r2SCAN run on amorphous Ga-Zn oxide (Ga:Zn = 5:1), Ga atom (bonded to 4 O; 3.33 Å from the defect) at an O vacancy holding one H (charge -1; as H on metal; the missing O was bonded to 2 Ga and 1 Zn; nearest metals Ga at 1.4 Å, Ga at 1.8 Å, Zn at 2.8 Å, Ga at 3.2 Å and Ga at 3.3 Å) (remark: such values missed their lab check; a learned potential made the glass; metals trap two of the electrons; the sign means little, as η is near 1) finished: NQCC C_Q for Ga-71 = -17.3 MHz, EFG asymmetry parameter η = 0.98
HSE06-D3(BJ)//r²SCAN+rVV10 run on fluorinated monoclinic HfO₂(-111) surface at a F coverage of 18.3 nm⁻², ligand transfer F* + Al(CH3)3 → CH3* + AlF(CH3)2, which hands CH3 to a top Hf atom (originally bonded to 5 F and 3 O; already with 1 CH3 in place of as many F), surface area of 1.31 nm² per cell (remark: not checked against measurements; a surface atom is also pulled from its site; the starting surface has a lower form; the surface is metastable, as it has a lower form) finished: ΔE_rxn (separated reactants → adsorbed products, before desorption) = -1.73 eV
optB86b-vdW on r²SCAN geometries run on cubic RuSi [Pm-3m], Mn hopping between interstitial positions (remark: not checked against measurements) finished: migration barrier in all three dimensions = 0.17 eV, highest saddle-point energy along the Mn diffusion path relative to bulk Mn = 5.88 eV, energy of the true interstitial relative to the lowest-energy configuration, in which it occupies a host site = 0.00 eV, migration barrier for purely interstitial diffusion, without occupying a host lattice site = 0.17 eV
r²SCAN+rVV10//rev-vdW-DF2 run on reaction MoCp2Cl2* → MoCp2Cl* + Cl* on Mo(110) precovered with 9.1 NH per nm², in-plane cell area 1.75 nm² (remark: the same calculation in rev-vdW-DF2 missed its lab check on clean surfaces' barriers; the layer rearranges into a higher form than its reference, and a lower one may exist; an adsorbed state may be short-lived; the layer has a lower arrangement that the search missed) finished: E_TS − E_IS, with the adsorbed reactant as initial state = 0.03 eV
r2SCAN run on β-Si3N4 [P63/m], Mg on Si's site next to interstitial H, net spin 1 μB at charge 0 and 0 μB at charge -1, in a metastable form at charge -1 (remark: from an extrapolated curve; such values missed their lab check) finished: energy released on relaxing charge state 0 from the equilibrium geometry of charge state -1 to its own = 0.51 eV, HR factor, q = 0, starting at the q = -1 geometry = 6.8
r²SCAN+rVV10 run on ZrO₂(-111) (monoclinic, hydroxylated, bridging OH at 4.5 nm⁻²), N atom (bonded to C and N, and to Zr of the surface) of intact adsorbed 1,2,4-triazole, adsorption density 0.75 nm⁻² finished: r(N-C) = 1.33 Å, d(N–N) = 1.35 Å, adsorbate–surface N–Zr bond length = 2.42 Å, vertical position with respect to the top non-H surface atom prior to adsorption = 0.8 Å
TASK on r²SCAN+rVV10 geometries run on ZrB₂(0001)/w-Al₀.₇₅Y₀.₂₅N(0001)/ZrB₂(0001) junction in short circuit with B termination of both electrodes, film thickness: 8 cation planes, alloy order: zigzag minority-cation chains, electrodes: AlB₂-type ZrB₂ strained to the film, interfaces: abrupt, single domain (remark: the same calculation in r2SCAN+rVV10 missed its lab check; the electrode is strained by up to 5.6%; includes any change in the interface's bonding) finished: Δφ_Bn on switching P from pointing toward the electrode to pointing away from it = -1.16 eV
r²SCAN+rVV10 run on glassy GeSe₂, reaction Se-Se + HCl → Se-Cl + H-Se of one molecule with one Se-Se bond, at one 2.34 Å bond picked for a low transition state and for a low product, with the attacked Se bonded to 1 Se and 1 Ge, and the leaving Se to 1 Se and 1 Ge at an angle of 101° to the bond (remark: a learned potential made the glass; the attacked bond doesn't fully break; counted from a lower form of the glass) finished: ΔZPE of reaction (vs. free molecule + bare glass) = 0.04 eV
RPBE run on isolated F adatom on Pt(111) (remark: not checked against measurements; the program warned about an electronic state) finished: energy change on adsorbing an isolated atom on the surface (negative if bound) = -2.707 eV
r²SCAN+rVV10 run on bare Ni(111) surface, O atom (in CO; bonded to C) of the adsorbed product of the step CoCp(CO)2 → Co(C5H5)(CO)* + CO*, adsorption density 1.20 nm⁻² (remark: the product may have lower forms) finished: r(O-C) = 1.18 Å, vertical position with respect to the top non-H surface atom prior to adsorption = 2.6 Å
harmonic transition-state theory on RPBE//rev-vdW-DF2 run on reaction HiPr-amd* → iPr-amd* + H* on Al-terminated NiAl(100), HiPr-amd: N,N'-diisopropylacetamidine, iPr-amd: N,N'-diisopropylacetamidinate finished: base-10 logarithm of the forward reaction rate constant in s⁻¹ at 200 °C = 4.6, base-10 logarithm of the forward reaction rate constant in s⁻¹ at 300 °C = 6.2, base-10 logarithm of the forward reaction rate constant in s⁻¹ at 400 °C = 7.4, base-10 logarithm of the per-site reverse rate constant in s⁻¹ at 300 °C and unit coverages = -3.6, log₁₀ of the surface reaction probability per collision from the gas phase at 300 °C = -8.4
rev-vdW-DF2 run on atomic H adsorbed on Si-terminated CoSi2(111) precovered with 3.4 (EtCp) per nm², in-plane cell area 1.49 nm² (remark: the layer has a lower arrangement that the search missed) finished: Bader charge on the adsorbate (net) = -0.36 e, work function change upon adsorption, ΔΦ = -0.02 eV, largest harmonic frequency of the adsorbed species = 1732 cm-1
LAK on r²SCAN geometries run on underdense amorphous InGaZnO₄ of density 5.24 g/cm³, O atom (neighbours In at 2.09 Å (which has 6 O), In at 2.11 Å (3 O), In at 2.12 Å (5 O); 3.29 Å from the defect) at an O vacancy holding one H (charge 0; as H on metal; the missing O was bonded to 1 In and 2 Zn; nearest metals Zn at 1.6 Å, Zn at 2.0 Å, In at 2.1 Å, Zn at 3.8 Å and In at 4.0 Å) (remark: a learned potential made the glass; it may ionize in a larger cell; this form is never the stable one in HSE06) finished: l = 0 component of the spin population in the atom's PAW augmentation sphere = 0.010 electrons, spin-up minus spin-down p occupancy of the atom's PAW sphere = 0.052 electrons
HSE06 ΔSCF on r²SCAN+rVV10 geometries run on hydroxylated MgO(111), with 13.1 bridging OH per nm², Hf atom (bonded to 4 N, and to O of the surface) of intact adsorbed Hf(NMe2)4, coverage 1.09 per nm² (remark: its lab check passed, but had no case like this; its calibration, in a metal, may not carry over; less sure for a transition metal in a compound) finished: Hf 4f7/2 binding energy (referenced to the vacuum level of the adsorbate-free surface, calibrated to one measured line) = 18.75 eV
B3LYP-D4/C-PCM run on second transition state in the aqueous cleavage of the Si-Si bond of Si(SiH₃)₂(OH)-SiH₃ (a cluster model of silicon) by OH⁻, 6 further explicit waters, etchant at 1 mol/L, associative path; at this point: Si-Si breaks finished: d(Si–Si) for the bond to the leaving group = 3.605 Å, absolute value of the imaginary frequency = 38 cm-1
HSE06 ΔSCF on r²SCAN+rVV10 geometries run on clean GaAs(110), C atom (bonded to 3 H and Al; C-Al 1.97 Å) of intact adsorbed AlMe2Cl, adsorption density 0.74 nm⁻² (remark: not checked against measurements) finished: C 1s BE shift from the vapor-phase Me2AlCl value for C with bonds to 3 H and Al = -1.76 eV
ωB97M-V/SMD//B3LYP-D4 run on Si-H bond oxidation by H₂O₂ together with HCl in water, with the Si(OSiH₃)(SiH₃)₂-H cluster representing silicon's native oxide, +3 explicit H2O, [preassociated etchant] = 1 M, stepwise oxidation (remark: this method missed its lab check) finished: E_elec(RC) rel. to isolated reactants = -24.6 kJ/mol, electronic energy of TS1 (Si–O bond formation and 2 H transfers) relative to the separated reactants = 46.9 kJ/mol, electronic energy of the adduct intermediate relative to the separated reactants = 46.7 kJ/mol, ΔE(TS2) relative to separated reactants, H-O formation with Si-H and O-O cleavage and H transfer = 71.3 kJ/mol, electronic energy of the exit-channel complex relative to the separated-reactant asymptote = -491.9 kJ/mol
DD-r²SCAN run on zircon-type HfSiO₄, P–F defect pair (P_Si–F_O), energetically preferred configuration in each charge state (remark: not checked against measurements) finished: P_min (q = 0), lowest principal value of the elastic dipole tensor P_ij (P > 0 for expansion) = 0.4 eV, second-largest principal component of the elastic dipole tensor for charge state 0 (positive if the defect expands the lattice) = 2.4 eV, largest eigenvalue of the defect force-dipole tensor at charge 0 (positive when the defect expands the lattice) = 8.5 eV
HSE06 run on HfZrO4 [Pc], S on O's site, polar orthorhombic phase, Hf and Zr in alternate (001) planes, charge +1, spin 1/2, on the O site with 2 Hf and 1 Zr at a mean 2.11 Å, about C1 symmetry, nucleus: Hf with 6 O at 2.03 to 2.25 Å and 1 S at 2.37 Å, 2.37 Å from the atom with the most spin (remark: this charge is never the stable one; the isotropic part lacks core polarization) finished: isotropic component of the ¹⁷⁷Hf hyperfine tensor = -14.1 MHz, dipolar ¹⁷⁷Hf hyperfine coupling constant T (A∥ = a_iso + 2T) = -0.71 MHz
r2SCAN run on an Al dangling bond (backed by three N) with added OH near the interface of Si3N4 on the polar faces of Al0.25Ga0.75N, 0.7 Å into the Al0.25Ga0.75N from interface 1, the metal face, (0001), of Al0.25Ga0.75N against Si3N4 (remark: one site in one model; the site was built around H, so may be tight; a lower structure may be missing; its depth differs with its charge; not checked against measurements) finished: passivation reaction energy (negative if exothermic) exchanging atoms with O₂ molecules and H₂ molecules at a Fermi level at mid-gap of Al₀.₂₅Ga₀.₇₅N = -4.01 eV, passivation reaction energy (negative if exothermic) from H₂O, releasing 1/2 H₂, Fermi level at mid-gap of Al₀.₂₅Ga₀.₇₅N = -1.53 eV
PBE0-D3(BJ)//ωB97X-D3(BJ) run on gas-phase dissociative ionization e⁻ + SeMePh → SePh + CH3⁺ + 2 e⁻ (remark: not checked against measurements) finished: E_th (thermochemical, 0 K) = 12.46 eV
r2SCAN run on 4H-SiC [P6₃mc], Ti–Mg defect pair (Ti_Si–Mg_Si), 4H polytype, charge -2, C1 symmetry, local vibrational mode: the 2nd highest of 5, mostly of atoms other than the defect's Mg, in a phonon gap (remark: its lab check passed, but had no case like this) finished: harmonic frequency = 706 cm-1
PBEsol run on cubic Nb [Im-3m], interstitial chlorine atom at the 1/2⟨111⟩ screw dislocation, 1/2⟨111⟩ dislocation, line along ⟨111⟩, one defect every 8.5 Å along the dislocation (remark: the same calculation in r2SCAN missed its lab check in other metals) finished: defect–dislocation interaction energy, with attraction counted as positive = 0.43 eV
PBEsol run on bare low-quartz SiO₂(0001) closed by Si-O-Si bridges, band of the symmetric N-C stretch of CH3 bonded to N (mixed with the rock of CH3 bonded to N; Si-N stretch of N bonded to two C and Si; one mode per cell) at the reacting site after the step SiMe3(NMe2) → SiMe3* + NMe2*, in-plane cell area of 1.4 nm² (remark: such values missed their lab check in r2SCAN+rVV10; the product may have lower forms) finished: harmonic vibrational frequency = 1000 cm-1
RPBE at r²SCAN's lattice run on AlN, interstitial N (Nᵢ), charge -1, Cs symmetry, local vibrational mode: the only one, an asymmetric N-N-Al stretch finished: harmonic frequency = 1099 cm-1
TASK run on vacant O site near the interface of orthorhombic-phase Hf₀.₅Zr₀.₅O₂(100) on amorphous Al₂O₃, 0.0 Å deep in a-Al₂O₃, measured from interface 1 (remark: one site in one model; one charge is only metastable; the same calculation in HSE06 missed its lab check) finished: (-1/-2) charge transition level above the VBM of orthorhombic Hf₀.₅Zr₀.₅O₂ = 5.23 eV
r2SCAN run on InN, O at an interstitial site (Oᵢ), q = +1, 1 unpaired spin (remark: rough, as an atom is too loosely held to be harmonic) finished: on-site spring constant k_min of oxygen in the most compliant direction = 1.6 eV/Å², on-site force constant of O along the intermediate principal axis = 11.6 eV/Å², O self-force constant along the stiffest principal axis = 35.4 eV/Å²
HSE06 run on non-crystalline Ga₂O₃, interstitial H (charge 0; as a hydroxyl; nearest metals Ga at 2.1 Å, Ga at 2.4 Å, Ga at 2.6 Å, Ga at 2.9 Å and Ga at 3.4 Å) (remark: not checked against measurements; a learned potential made the glass) finished: energy of this form relative to the mean of the charge states either side, positive when it is never stable, counting only the hydride at -1 = 1.21 eV
RPBE//rev-vdW-DF2 run on adsorbed Ir(C₂H₄)₂(acac) on iridium (111) carrying 15.5 Zn adatoms/nm², 1.61 nm² cell, acac: acetylacetonate (remark: the same calculation in rev-vdW-DF2 missed its lab check on clean surfaces; it may split as it lands; it binds differently on the clean surface) finished: adsorption energy difference from the bare surface (positive if weaker) = 0.12 eV
PBE0-D3(BJ)//ωB97X-D3(BJ) run on gas-phase ion-pair production with cation rearrangement (e⁻ + TeCl(NiPr₂) → TeCl⁻ + NiPr₂⁺ + e⁻) (remark: not checked against measurements) finished: E_th (thermochemical, 0 K) = 4.33 eV
r2SCAN run on Nb at the Σ11 (113)[1-10] symmetric tilt grain boundary in fcc Rh, substituting on the most open Rh site, one solute atom per 0.84 nm² (remark: this method missed its lab check) finished: segregation energy ΔE_seg from a bulk Rh substitutional site (negative if bound) = -0.03 eV
ωB97M-V/SMD//B3LYP-D4 run on the aqueous cleavage of the Al-F bond of AlF2(H2O)3-F by HF, 3 further explicit waters, etchant at 1 mol/L, a path on which the metal first binds the new group (remark: this method missed its lab check) finished: G_rel of the product complex (25 °C, reference: infinitely separated reactants) = -3.8 kJ/mol